DFT results

transition state of the gas-phase abstraction reaction between SnCl4 and SiCl3 to give SnCl3 and SiCl4, reaction path with 2S+1 = 2 by ωB97X-D3(BJ) → magnitude of the imaginary vibrational frequency 318 1/cm, Hirshfeld fragment charge (first reactant) -0.04 e, α minus β electron population on the first reactant's atoms 0.38